{"formula": "BaSr3O3", "sg": "R3m", "xc": "AM05", "remark": "doubtful: it includes the strain energy of another functional's geometry", "energy of mixing from Ba4O3 and Sr4O3 in the P-43m structure [meV/atom]": 8.146}